DFT results

At the PBEsol level, Mn5Pb (space group Cmmm) shows a near-Fermi-level density of states (DOS, window half-width ≈ 0.2 eV) of 0.999 states/eV per atom, a spin polarization near EF of -6.02 %, a VRH shear modulus G of 93.96 GPa, a Young's modulus E in the Hill approximation of 240.4 GPa, a largest local spin magnetic moment μ_spin of 3.084 μ_B and a Poisson's ratio from the Hill-averaged bulk and shear moduli of 0.280.

According to r2SCAN, TiScN (space group No. 187) (in the ScZrN lattice) has a near-Fermi-level density of states (DOS, window half-width ≈ 0.2 eV) of 0.557 states/eV per atom, a polarization-averaged intraband plasma energy of 1.795 eV, an in-plane Drude plasma frequency of 1.921 eV, an ωp ∥ c of 1.510 eV, a directionally averaged resistivity–mean free path product of 40.48 10⁻¹⁶ Ω m² and a ρ0λ within the basal plane of 39.49 10⁻¹⁶ Ω m².

At the HSE06 level, GaInTe2 (space group No. 123) shows a near-Fermi-level density of states (DOS, window half-width ≈ 0.2 eV) of 0.390 states/eV per atom and an average vF of 8.458 10⁵ m/s.

According to WC, Ru2ZrSc (space group No. 225) has a near-Fermi-level density of states (DOS, window half-width ≈ 0.2 eV) of 0.409 states/eV per atom and an average vF of 6.837 10⁵ m/s.